With HSE06 ΔSCF on r2SCAN+rVV10 geometries, we obtain for a surface Zr atom (bonded to 6 O, and to Cl of the adsorbate; 1.3 Å below the adsorbate-free surface's top heavy atom) beside intact adsorbed AlMe2Cl on pristine monoclinic ZrO2(-111) (adsorbate coverage of 0.75 per nm²) (remark: its lab check passed, but had no case like this; its calibration, in a metal, may not carry over; less sure for a transition metal in a compound) a core-level Zr 3d5/2 binding energy (from the vacuum level of the adsorbate-free surface, calibrated to one measured line) of 186.86 eV.
With HSE06, we obtain for a Br atom occupying a P lattice site in GaAl3P4 in P-43m (alloy with an ordered atomic arrangement) (remark: may be too deep; a charge may not be stable; a less sure level) a transition level above valence band (+2/+1) of 1.80 eV, a transition level below conduction band (+2/+1) of 0.51 eV, a transition level above valence band (+1/0) of 1.85 eV and a transition level below conduction band (+1/0) of 0.45 eV.
With rev-vdW-DF2 on r2SCAN+rVV10 geometries, we obtain for the reaction Si-O + NH3 → Si-NH2 + H-O of one molecule with one Si-O bond in La2Si2O7 in the amorphous state (local geometry of one site picked for a low-energy final state: 1.64 Å bond from the attacked Si (4 O ligands) to the leaving O (bound to 1 Si and 2 La, angles to the bond 86° and 165°)) (remark: the same calculation in r2SCAN+rVV10 missed its lab check on reaction energies; a learned potential made the glass; other bonds change too; the search is unsure in glasses with a metal) a reaction energy (from the free gas and the empty glass, negative if favourable) of -0.13 eV.
Calculations on a W atom (bonded to O and 4 Cl, and to O of the surface) of intact adsorbed WOCl4 on clean α-Al2O3(0001) (adsorbate coverage of 0.73 per nm²) with HSE06 ΔSCF on r2SCAN+rVV10 geometries (remark: not checked against measurements; partly dissociated, with a bond stretched by over 18%; at best metastable, as a reacted form is lower; a bond of the surface opens; less sure, as electrons probably drifted into a level that the hole pulls down; less sure for a transition metal in a compound) yield a core-level W 4f7/2 binding-energy shift (relative to W bonded to O and 4 Cl in gaseous WOCl4) of -1.41 eV.